Within DFT-LDA, a neutral Mg-site vacancy (V_Mg) in CaMgGe in P4/nmm (48-site supercell, all Δμ = 0 relative to the elemental phases) (remark: doubtful: it includes the strain energy of another functional's geometry) is found to have a defect formation energy of 1.52 eV. Within DFT (PBEsol), the (10-10) surface of InGeO3 in P-31m (9.2 Å film) is found to have a surface energy of 1.04 J/m².